First-principles data

formula, method, remark, result
CaAl2 on 4H-SiC(0001), r²SCAN, -, interface energy 1.41 J/m²
P-3m1 Ta2C(10-10) on Pmn21 AgCd2GaS4(100), r²SCAN+rVV10 with HSE06 band edges, this method failed a lab check: a barrier's change between two metals on one substrate, electron barrier 0.26 eV; hole barrier 1.96 eV
"InAlN (In content 6.25%)/AlGaN (Al content 31.25%) heterojunction, strained to AlN (0001)", HSE06 + SOC, -, electron barrier from the first layer into the second -0.583 eV; calculated first layer's gap 4.974 eV; calculated second layer's gap 3.965 eV
interface between Cu (001) and Ti-terminated tetragonal perovskite-structured PbTiO₃ (100), r²SCAN+rVV10, -, spacing 2.00 Å
ErMg (100)/Cu₃NbSe₄ (100) interface, r²SCAN+rVV10, -, shortest distance across 2.60 Å; interface dipole -1.79 eV
"film of crystalline MoZrN₂ on amorphous HfO₂, with 2 interfacial O atoms per nm²", r²SCAN, a learned potential made the glass; this method failed its lab check, effective work function 4.175 eV
Y₂O₃ (110)/rhombohedral GeTe (112̄0) interface, r²SCAN+rVV10, -, work of separation 0.82 J/m²; shortest distance across 1.84 Å; interface dipole -1.92 eV
MoTeSe/HfS₂ heterobilayer, HSE06 with r²SCAN's spin-orbit shift, -, calculated lower sheet's gap 2.007 eV; calculated upper sheet's gap 1.592 eV